[HSE06 (CP2K, on a learned potential's structure)] a-SiO2 model C with Sb migrating around site 60 along O-Si(IV)-O (Si-O-Si = 131° and 129°): energy of formation relative to the atom in the silicon crystal = 3.72 eV, hop reaction energy (E_FS − E_IS) = 0.697 eV
[r²SCAN (our DFT code)] oxygen adsorbed on Hf(0001) strained by +3% (remark: may be unconverged): ΔΦ at 1/4 ML = -0.21 eV